- cubic Cd1 Cu2 Zr1 (Fm-3m, cubic), r2SCAN lattice parameters and atomic positions: r2SCAN with spin–orbit coupling + Boltzmann transport with a constant relaxation time (remark: the same calculation in r2SCAN missed its lab check on Hall coefficients for a constant mean free path) low-field Hall coefficient R0 at T = 295 K 1.01 ×10⁻¹⁰ m³/C
- CsHg2 (Imma), r2SCAN structure, axes a < b < c: r2SCAN + Boltzmann transport with a constant mean free path (remark: this method missed its lab check; a component's sign depends on the scattering that is assumed; the bands' parts of the mean Hall coefficient nearly cancel, so unequal scattering could change even its sign) low-field ordinary Hall constant at 295 K for a field applied along the a direction (positive if hole-like) -3.90 ×10⁻¹⁰ m³/C, ordinary RH (B ∥ b, B → 0, 295 K) -2.81 ×10⁻¹⁰ m³/C, normal Hall coefficient at 295 K in a weak magnetic field parallel to c (negative for n-type conduction) 3.20 ×10⁻¹⁰ m³/C, low-field ordinary Hall constant at 295 K, averaged over field directions (positive if hole-like) -1.17 ×10⁻¹⁰ m³/C
- rhombohedral Hg (R-3m, rhombohedral), r2SCAN lattice parameters and atomic positions: r2SCAN with spin–orbit coupling + Boltzmann transport with a constant mean free path (remark: the same calculation in r2SCAN missed its lab check; the lattice has imaginary phonons at 295 K in one or more functionals) low-field ordinary Hall constant at 295 K for a field applied along the a direction (positive if hole-like) -0.941 ×10⁻¹⁰ m³/C, normal Hall coefficient at 295 K in a weak magnetic field parallel to c (negative for n-type conduction) -0.724 ×10⁻¹⁰ m³/C, low-field ordinary Hall constant at 295 K, averaged over field directions (positive if hole-like) -0.869 ×10⁻¹⁰ m³/C
- rhombohedral Au6 Sr2 Zn3 (R-3c, rhombohedral), r2SCAN lattice parameters and atomic positions: HSE06 + Boltzmann transport with a constant mean free path (remark: the same calculation in r2SCAN missed its lab check; the mean Hall coefficient's sign depends on the scattering that is assumed) low-field ordinary Hall constant at 295 K for a field applied along the a direction (positive if hole-like) -2.42 ×10⁻¹⁰ m³/C, normal Hall coefficient at 295 K in a weak magnetic field parallel to c (negative for n-type conduction) 2.79 ×10⁻¹⁰ m³/C, low-field ordinary Hall constant at 295 K, averaged over field directions (positive if hole-like) -0.688 ×10⁻¹⁰ m³/C
- hexagonal Al3 Ca1 Pd2 (P6/mmm, hexagonal), r2SCAN lattice parameters and atomic positions: r2SCAN + Boltzmann transport with a constant mean free path (remark: this method missed its lab check; a component's sign depends on the scattering that is assumed; the bands' parts of the mean Hall coefficient nearly cancel, so unequal scattering could change even its sign) low-field ordinary Hall constant at 295 K for a field applied along the a direction (positive if hole-like) 1.37 ×10⁻¹⁰ m³/C, normal Hall coefficient at 295 K in a weak magnetic field parallel to c (negative for n-type conduction) -5.57 ×10⁻¹⁰ m³/C, low-field ordinary Hall constant at 295 K, averaged over field directions (positive if hole-like) -0.942 ×10⁻¹⁰ m³/C
- BaMgSi (P4/nmm), r2SCAN structure: LAK + Boltzmann transport with a constant mean free path (remark: the same calculation in r2SCAN missed its lab check; its Fermi surface is small, so slight doping could change this greatly; the mean Hall coefficient's sign depends on the scattering that is assumed; so anisotropic that a polycrystal's value can lie far from the mean) low-field ordinary Hall constant at 295 K for a field applied along the a direction (positive if hole-like) 6.52 ×10⁻¹⁰ m³/C, normal Hall coefficient at 295 K in a weak magnetic field parallel to c (negative for n-type conduction) 19.8 ×10⁻¹⁰ m³/C, low-field ordinary Hall constant at 295 K, averaged over field directions (positive if hole-like) 10.9 ×10⁻¹⁰ m³/C
- hexagonal Ca1 Ni2 Zn3 (P6/mmm, hexagonal), r2SCAN lattice parameters and atomic positions: r2SCAN + Boltzmann transport with a constant relaxation time (remark: this method missed its lab check on Hall coefficients for a constant mean free path; may not be converged; so anisotropic that a polycrystal's value can lie far from the mean) low-field ordinary Hall constant at 295 K for a field applied along the a direction (positive if hole-like) 1.56 ×10⁻¹⁰ m³/C, normal Hall coefficient at 295 K in a weak magnetic field parallel to c (negative for n-type conduction) 3.48 ×10⁻¹⁰ m³/C, low-field ordinary Hall constant at 295 K, averaged over field directions (positive if hole-like) 2.20 ×10⁻¹⁰ m³/C
- hexagonal Ge1 Os1 Zr1 (P-62m, hexagonal), r2SCAN lattice parameters and atomic positions: PBEsol + Boltzmann transport with a constant relaxation time (remark: the same calculation in r2SCAN missed its lab check on Hall coefficients for a constant mean free path; a component's sign depends on the scattering that is assumed; so anisotropic that a polycrystal's value can lie far from the mean) low-field ordinary Hall constant at 295 K for a field applied along the a direction (positive if hole-like) 0.582 ×10⁻¹⁰ m³/C, normal Hall coefficient at 295 K in a weak magnetic field parallel to c (negative for n-type conduction) -17.3 ×10⁻¹⁰ m³/C, low-field ordinary Hall constant at 295 K, averaged over field directions (positive if hole-like) -5.37 ×10⁻¹⁰ m³/C
- hexagonal C1 Ge3 Mo5 (P63/mcm, hexagonal), r2SCAN lattice parameters and atomic positions: r2SCAN with spin–orbit coupling + Boltzmann transport with a constant mean free path (remark: the same calculation in r2SCAN missed its lab check; so anisotropic that a polycrystal's value can lie far from the mean) low-field ordinary Hall constant at 295 K for a field applied along the a direction (positive if hole-like) 1.20 ×10⁻¹⁰ m³/C, normal Hall coefficient at 295 K in a weak magnetic field parallel to c (negative for n-type conduction) -8.16 ×10⁻¹⁰ m³/C, low-field ordinary Hall constant at 295 K, averaged over field directions (positive if hole-like) -1.92 ×10⁻¹⁰ m³/C
- Zr5Al4 (P63/mcm), r2SCAN structure: HSE06 + Boltzmann transport with a constant relaxation time (remark: the same calculation in r2SCAN missed its lab check on Hall coefficients for a constant mean free path; so anisotropic that a polycrystal's value can lie far from the mean) low-field ordinary Hall constant at 295 K for a field applied along the a direction (positive if hole-like) -2.28 ×10⁻¹⁰ m³/C, normal Hall coefficient at 295 K in a weak magnetic field parallel to c (negative for n-type conduction) 11.8 ×10⁻¹⁰ m³/C, low-field ordinary Hall constant at 295 K, averaged over field directions (positive if hole-like) 2.40 ×10⁻¹⁰ m³/C
- hexagonal Ru1 Si1 Zr1 (P-62m, hexagonal), r2SCAN lattice parameters and atomic positions: r2SCAN + Boltzmann transport with a constant mean free path (remark: this method missed its lab check; so anisotropic that a polycrystal's value can lie far from the mean) low-field ordinary Hall constant at 295 K for a field applied along the a direction (positive if hole-like) -3.42 ×10⁻¹⁰ m³/C, normal Hall coefficient at 295 K in a weak magnetic field parallel to c (negative for n-type conduction) -2.83 ×10⁻¹⁰ m³/C, low-field ordinary Hall constant at 295 K, averaged over field directions (positive if hole-like) -3.22 ×10⁻¹⁰ m³/C
- hexagonal Se1 Sn3 Zr5 (P63/mcm, hexagonal), r2SCAN lattice parameters and atomic positions: LAK + Boltzmann transport with a constant relaxation time (remark: the same calculation in r2SCAN missed its lab check on Hall coefficients for a constant mean free path; the mean Hall coefficient's sign depends on the scattering that is assumed; so anisotropic that a polycrystal's value can lie far from the mean) low-field ordinary Hall constant at 295 K for a field applied along the a direction (positive if hole-like) 12.1 ×10⁻¹⁰ m³/C, normal Hall coefficient at 295 K in a weak magnetic field parallel to c (negative for n-type conduction) -4.70 ×10⁻¹⁰ m³/C, low-field ordinary Hall constant at 295 K, averaged over field directions (positive if hole-like) 6.52 ×10⁻¹⁰ m³/C
- orthorhombic Nb1 Re1 Si1 (Ima2, orthorhombic), at the r2SCAN equilibrium geometry, lattice constants ordered c < a < b: PBEsol + Boltzmann transport with a constant mean free path (remark: the same calculation in r2SCAN missed its lab check; the mean Hall coefficient's sign depends on the scattering that is assumed) low-field ordinary Hall constant at 295 K for a field applied along the a direction (positive if hole-like) 10.9 ×10⁻¹⁰ m³/C, ordinary RH (B ∥ b, B → 0, 295 K) -8.68 ×10⁻¹⁰ m³/C, normal Hall coefficient at 295 K in a weak magnetic field parallel to c (negative for n-type conduction) 4.86 ×10⁻¹⁰ m³/C, low-field ordinary Hall constant at 295 K, averaged over field directions (positive if hole-like) 2.36 ×10⁻¹⁰ m³/C
- PdIn (Pm-3m), r2SCAN structure: r2SCAN + Boltzmann transport with a constant mean free path (remark: this method missed its lab check) low-field Hall coefficient R0 at T = 295 K 0.649 ×10⁻¹⁰ m³/C
- Rh6Sn5B2 (P-62m), r2SCAN structure: r2SCAN + Boltzmann transport with a constant relaxation time (remark: this method missed its lab check on Hall coefficients for a constant mean free path) low-field ordinary Hall constant at 295 K for a field applied along the a direction (positive if hole-like) 2.17 ×10⁻¹⁰ m³/C, normal Hall coefficient at 295 K in a weak magnetic field parallel to c (negative for n-type conduction) -3.00 ×10⁻¹⁰ m³/C, low-field ordinary Hall constant at 295 K, averaged over field directions (positive if hole-like) 0.443 ×10⁻¹⁰ m³/C
- orthorhombic Hf1 Pd1 Si1 (Pnma, orthorhombic), structure optimized with r2SCAN, axes chosen so that c > a > b: r2SCAN with spin–orbit coupling + Boltzmann transport with a constant relaxation time (remark: the same calculation in r2SCAN missed its lab check on Hall coefficients for a constant mean free path; its Fermi surface is small, so slight doping could change this greatly; the mean Hall coefficient's sign depends on the scattering that is assumed) low-field ordinary Hall constant at 295 K for a field applied along the a direction (positive if hole-like) -126 ×10⁻¹⁰ m³/C, ordinary RH (B ∥ b, B → 0, 295 K) 91.8 ×10⁻¹⁰ m³/C, normal Hall coefficient at 295 K in a weak magnetic field parallel to c (negative for n-type conduction) 3.90 ×10⁻¹⁰ m³/C, low-field ordinary Hall constant at 295 K, averaged over field directions (positive if hole-like) -10.2 ×10⁻¹⁰ m³/C